- Pt<sub>5</sub>S<sub>4</sub>Se<sub>3</sub>Te<sub>3</sub> [P1], point defect V<sub>Pt</sub><sup>×</sup> (next to 2 S, 2 Se and 2 Te), 30-atom cell: rVV10 (remark: doubtful: the cell, or its vacuum, may be too small for this result) density of states within about 0.4 eV of the Fermi energy 0.300 states/eV per atom
- intermetallic Sc<sub>6</sub>Ru<sub>5</sub> [Immm]: MACE-MPA-0 (machine-learned potential) elastic-constant Debye temperature T<sub>D</sub> 324.2 K
- silver mercury gallium selenide (AgHg<sub>2</sub>GaSe<sub>4</sub>) [I-42m]: r2SCAN meta-GGA C44 22.19 GPa, Poisson's ratio (Voigt–Reuss–Hill average) 0.367, isotropic aggregate V<sub>P</sub> 3.304 km/s, v<sub>t</sub> (polycrystal) 1.514 km/s, elastic-constant Debye temperature T<sub>D</sub> 168.9 K
- intermetallic Sr<sub>2</sub>Zn<sub>6</sub>Sn<sub>3</sub> [P31m], point defect V<sub>Zn</sub><sup>×</sup> (8-fold site), 33-atom cell: DFT (PBEsol) average nearest-neighbor outward relaxation at the defect site -0.231 Å, displacement d<sub>max</sub> of the most displaced host atom 1.266 Å
- NiPdTl12 [I4/mmm]: MACE-MPA-0 (machine-learned potential) mean atomic volume 28.5 A^3/atom
- lanthanum copper germanide (La<sub>2</sub>Cu<sub>3</sub>Ge) [Fmmm], point defect Ge<sub>Cu</sub><sup>×</sup> (site 2 of 2), 36-atom cell: r2SCAN meta-GGA density of states within about 0.4 eV of the Fermi energy 0.594 states/eV per atom
- intermetallic YPdGa<sub>2</sub>Al<sub>4</sub> [P4/mmm], point defect V<sub>Pd</sub><sup>×</sup>, 32-atom cell, from the pure elements: DFT (PBEsol) formation energy 3.13 eV
- intermetallic Pd<sub>5</sub>Ni<sub>2</sub> [I4/mmm], (100)-oriented surface, 5.4 Å film: DFT (PBEsol) density of states within about 0.2 eV of the Fermi energy 1.855 states/eV per atom, spin polarisation of the electronic states near the Fermi level -38.91 %, largest local magnetic moment (spin contribution) 0.911 μB
- Fe<sub>2</sub>Ge<sub>8</sub>As<sub>3</sub>P<sub>5</sub> [P1]: r2SCAN meta-GGA density 5.468 g cm⁻³, average nearest-neighbor distance ⟨d<sub>NN</sub>⟩ 2.336 Å, lattice parameter along the a axis 6.288 Å, b-axis lattice constant 6.505 Å, unit-cell edge length c 8.895 Å, average nearest-neighbor distance around Ge (CN = 4) 2.401 Å
- intermetallic Mg<sub>3</sub>RhCu<sub>2</sub>In<sub>3</sub>, (10-10) slab, about 13 Å thick (on the ordered crystal's own axes): DFT (PBEsol) vacuum work function 4.11 eV
- lanthanum platinum arsenide (LaPtAs) [P-6m2], (11-20)-oriented surface, 10.8 Å film: r2SCAN meta-GGA surface energy per unit area 1.21 J/m^2
- intermetallic CaCu<sub>2</sub>Al [R-3m], point defect H<sub>i</sub><sup>×</sup>, 32-atom cell, from the pure elements: r2SCAN meta-GGA formation energy -0.33 eV
- intermetallic Pd<sub>5</sub>Ag<sub>2</sub>Cu<sub>2</sub>Sn<sub>3</sub> [Imm2]: DFT (PBEsol) formation energy from the elements -0.30 eV per atom
- intermetallic Ti<sub>2</sub>MnFe [P4/mmm]: DFT (PBEsol) total magnetic moment per atom 0.13 μB/atom
- calcium nickel silicide (CaNi<sub>4</sub>Si<sub>2</sub>) [I4/mcm], (101)-oriented surface, 10.1 Å film: r2SCAN meta-GGA (remark: doubtful: the cells may differ in a second way, such as a distortion that only some of them made, so their differences needn't come from the stated change) vacuum work function 3.61 eV
- lead cadmium tin telluride (PbCdSn<sub>3</sub>Te<sub>5</sub>) [Cm]: PET-OMat-S (machine-learned potential) maximum phonon frequency at Γ (simulation cell) 104.8 1/cm
- intermetallic Ta<sub>8</sub>V [I4/mmm], (110)-oriented surface, 13.8 Å film: DFT (PBEsol) surface energy per unit area 2.56 J/m^2
- K2Cr2O7 [C2/c]: HSE06 hybrid DFT calculated widest DOS gap near the Fermi level E<sub>F</sub> 4.392 eV, calculated highest occupied to lowest unoccupied eigenvalue gap 4.392 eV
- zirconium titanium tungsten silicide (Zr<sub>3</sub>TiWSi<sub>3</sub>) [P-6c2], point defect Nb<sub>Ti</sub>, 1 in 4: HSE06 hybrid DFT substitution energy E<sub>sub</sub> 0.07 eV
- intermetallic Ta<sub>3</sub>Mn [Pm-3n], point defect V<sub>Mn</sub><sup>×</sup>, 32-atom cell, Mn-rich: DFT (PBEsol) formation energy 3.48 eV
- barium yttrium hafnium oxide (Ba<sub>2</sub>YHfO<sub>6</sub>) [Fm-3m]: optB86b-vdW (remark: doubtful: a missing or small moment may come from starting with too little spin, or none) density of states within about 0.4 eV of the Fermi energy 0.807 states/eV per atom
- intermetallic BaCaPt [P4/nmm], (100)-oriented surface, 11.8 Å film: r2SCAN meta-GGA density of states within about 0.2 eV of the Fermi energy 0.543 states/eV per atom
- KTl2F7 [Cmmm]: vdW-DF2 (remark: doubtful: it includes the strain energy of another functional's geometry) formation energy from the elements -2.14 eV per atom
- Co2As [P-62m], P substituting for As (site 1 of 2), 1 in 9: mBEEF (remark: doubtful: it includes the strain energy of another functional's geometry) substitution energy E<sub>sub</sub> -0.96 eV
- Ga<sub>2</sub>AlB<sub>3</sub>N<sub>6</sub> [P31m]: HSE06@PBE calculated bandgap energy 5.14 eV
- yttrium indium iodide (YInI<sub>6</sub>), point defect V<sub>I</sub><sup>×</sup> in a sheet, 32-atom cell: HSE12s conduction band minimum below the vacuum level 4.67 eV
- Mo2ReS5Te [Cm], Bi substituting for Te, 1 in 4: rVV10 substitution energy E<sub>sub</sub> 0.04 eV
- intermetallic ZrRhGa [Amm2]: DFT (PBEsol) mean atomic volume 16.4 A^3/atom
- CaBi2SnO6 [R3], neutral O vacancy (3-fold site), 40-atom cell: HSE06 hybrid DFT calculated widest DOS gap near the Fermi level E<sub>F</sub> 2.736 eV, calculated highest occupied to lowest unoccupied eigenvalue gap 2.736 eV
- intermetallic Ta<sub>4</sub>TiNb<sub>4</sub> [Fmmm]: MS-B86bl calculated bandgap energy 0.00 eV
- NiTiGeSi [Pmn2<sub>1</sub>], (100)-oriented surface, 3.8 Å film: DFT (PBEsol) vacuum work function 4.59 eV
- intermetallic RhCoNiAl<sub>3</sub> [P3m1]: DFT-LDA total magnetic moment per atom 0.00 μB/atom